zinc-blende GaAs [F-43m], Se on As's site next to Zn on Ga's site, charge 0, atom: Zn with 3 As at 2.42 Å and 1 Se at 2.58 Å, part of the defect; r2SCAN ΔSCF (remark: such values missed their lab check, which had only other elements; one k-point can split like atoms by about 0.3 eV); Zn 2p core-level binding energy shift relative to substitutional Zn on the Ga site in charge state -1: 0.50 eV; Zn 2p BE shift due to initial-state effects, relative to the Zn-on-Ga defect at q = -1: 0.39 eV; final-state screening term in ΔEB(Zn 2p) relative to Zn_Ga(q = -1): 0.11 eV